Simulation summary

We ran PET-MAD-S 1.6 (machine-learned potential) on K2NiF4-type AgCs2F4 (I4/mmm) and found that its formation energy is -2.3 eV per atom.

We ran r2SCAN+D3(BJ)-ATM on In4Ga4As4BiSb3 (R3m) and found that its formation energy is -0.3 eV per atom.